r²SCAN+rVV10 run on AlInS2Se monolayer of the α-In2Se3 structure type, stacked S-Al-Se-In-S upward from the bottom, relaxed from a polar start, fourfold metal below and sixfold above (remark: not checked against measurements; another form is lower than the polar one) finished: d_Al–Se for Al with CN = 4 = 2.29 angstrom, d_Al–S for Al with CN = 4 = 2.37 angstrom, d_In–S for In with CN = 6 = 2.51 angstrom, d_In–Se for In with CN = 6 = 2.82 angstrom